DFT results

compound & symmetry & case & method & remark & result \\
\hline
the reaction CHOH* → HCO* + H* on Al/Rh-terminated RhAl(110) & - & - & optB88-vdW//rev-vdW-DF2 & the same calculation in rev-vdW-DF2 missed its lab check & activation barrier from the adsorbed reactant 0.38 eV \\
amorphous InGaZnO4 (cooled at 270 K/ps) & - & Zn atom (bonded to 4 O; 3.91 Å from the defect) at an O vacancy holding one H (charge -1; as H on metal; the missing O was bonded to 1 In, 1 Ga and 2 Zn; nearest metals Zn at 1.8 Å, In at 2.0 Å, Ga at 2.2 Å, Zn at 2.3 Å and In at 3.4 Å) & r²SCAN & such values missed their lab check; a learned potential made the glass; it may ionize in a larger cell; metals trap two of the electrons, and in HSE06 such forms are almost never as stable as charge +1; includes a lasting rearrangement of the glass & quadrupole coupling C_Q of ⁶⁷Zn 14.8 MHz; field-gradient asymmetry η 0.59 \\
Ge–Si bond oxidation in Ge(SiH$_{3}$)(OH)$_{2}$-SiH$_{3}$ (SiGe model cluster) by aqueous HO$_{2}$⁻ & - & 1 further explicit water, etchant at 1 mol/L, multistep oxidation & ωB97M-V/SMD//B3LYP-D4 & this method missed its lab check; with so few waters the separated reactants lie too high, so the etchant seems too reactive; ωB97M-V's barriers for Ge and SiGe are far above those from measured etch rates & gas-phase electronic part of the Gibbs energy barrier at 25 °C 62.0 kJ/mol; continuum solvation part of the Gibbs energy barrier at 25 °C -10.9 kJ/mol; zero-point part of the Gibbs energy barrier at 25 °C -8.6 kJ/mol; thermal enthalpy part of the Gibbs energy barrier at 25 °C 2.9 kJ/mol; entropic (-TΔS) part of the Gibbs energy barrier at 25 °C -7.1 kJ/mol \\
clean amorphous Al$_{2}$O$_{3}$ surface & - & Cl atom (in Cl3Hf; bonded to Hf; Cl-Hf 2.35 Å) of reacted HfCl4 (split into Cl3Hf (on Al and O) and Cl (on Al)), coverage = 0.90/nm2 & PBEsol ΔSCF on r²SCAN+rVV10 geometries & not checked against measurements; one small patch, and a learned potential made the glass; other products may be lower & core-level Cl 2p3/2 binding-energy shift (relative to Cl bonded to Hf in gaseous HfCl4) -1.16 eV \\
baddeleyite-type HfO$_{2}$ & - & titanium–oxygen complex ($\mathrm{Ti_{Hf}}$–$\mathrm{O_{i}}$), lowest-energy configuration for each charge state & r²SCAN & the supercell may bias an open shell's anisotropy; not checked against measurements & slope of the formation energy with tensile biaxial strain in the (001) plane (charge +1, Fermi level at the valence band top) 70 meV/%; slope of the formation energy with tensile strain under uniaxial stress along [100] (charge +1, Fermi level at the valence band top) 0 meV/% \\
the reaction Si2H6* → 2 SiH3* on Mo/Si-terminated tetragonal MoSi2(110) & - & - & rev-vdW-DF2 & this method missed its lab check; an adsorbate has partly split; it probably has a faster way to split & activation barrier from the adsorbed reactant 0.39 eV \\
bare Mo(110) surface & - & reaction MoCl5 → MoCl5* (between the inhibitors) at a full inhibitor layer of butanethiol (bound by BuSH → C4H9S* + ½ H2; 5.9 per nm²), supercell area of 1.54 nm² & rev-vdW-DF2//r²SCAN+rVV10 & not checked against measurements; the adsorbed precursor is ionized, so this holds only at about one per cell; the inhibitors move aside, over an unknown barrier; the top may be a constrained point on the way into the layer & activation barrier (from the adsorbed state) 3.00 eV \\
α-Ti & P6$_{3}$/mmc & silver–vacancy pair ($\mathrm{Ag_{Ti}}$–$\mathrm{V_{Ti}}$), most stable configuration on the diffusion path & GGA-PBEsol & - & local moment on the solute 0.0 μB; change in the total moment from the defect 0.0 μB \\
twin boundary on (212) in MnP-type NiSi & - & - & RPBE & not checked against measurements & grain boundary energy 0.921 J/m² \\
methylated amorphous SiO$_{2}$ with 2.8 Si-CH$_{3}$/nm² and 1.4 OH/nm² (model of SiOCH) & - & reaction O-H* + Si2Cl6 → O-SiCl3* + SiHCl3, supercell area of 1.45 nm² & rev-vdW-DF2//r²SCAN+rVV10 & r2SCAN+rVV10 missed its lab check on barriers; one patch of a glass that a learned potential made; the slab may have a lower form & activation barrier (from the adsorbed state) 1.54 eV; transition-state energy (relative to the separated reactants) 1.05 eV \\
O$_{3}$ on hydroxylated anatase TiO$_{2}$(001) with 4.7 terminal OH per nm² & - & coverage 0.78 × 10¹⁴ cm⁻², molecular state & r²SCAN+rVV10 & the real surface's reconstruction is left out & net Bader charge on the adsorbate -0.03 e; vacuum level shift on adsorption -0.21 eV \\
gas-phase reaction GaH2(OMe) → GaH3 + HCHO & - & - & r²SCAN-D4//PBE0-D3(BJ) & not checked against measurements & reaction enthalpy at 298 K 159.4 kJ/mol \\
HfCl$_{4}$/graphene (freestanding) & - & coverage 0.77 × 10¹⁴ cm⁻², molecular state & RPBE-D3//r²SCAN+rVV10 & not checked against measurements & adsorption energy (negative if bound) -0.42 eV \\
elementary step Ru(CO)$_{2}$* + * → Ru(CO)* + CO* on Al-terminated RuAl(100) & - & - & r²SCAN+rVV10//rev-vdW-DF2 & this method puts whole depositions too far uphill & reaction energy (each species adsorbed separately) 1.65 eV \\
F on O's site in amorphous In-Ga-Zn oxide (In:Ga:Zn = 2:1:3) & - & at an O site originally bonded to Zn at 1.98 Å, Zn at 2.02 Å, In at 2.07 Å, In at 2.23 Å & r²SCAN & a learned potential made the glass; not checked against measurements; one site in one model; in a larger cell the conduction band may take its electrons; includes a lasting rearrangement of the glass & transition level below conduction band (+1/-1) -1.48 eV \\
gas-phase reaction La(nPr)3 → La(nPr)2 + nPr & - & - & a collision-limit estimate on ωB97M(2)//PBE0-D3(BJ) & not checked against measurements & log10 of an upper bound on the high-pressure rate constant in s⁻¹ (200 °C) -9.1; log10 of an upper bound on the high-pressure rate constant in s⁻¹ (300 °C) -3.8; log10 of an upper bound on the high-pressure rate constant in s⁻¹ (400 °C) -0.1 \\